VWMoMn in P42/mmc, -0.5% strain applied along the [001] axis by r2SCAN -> mean lateral strain ε_lat 0.118 %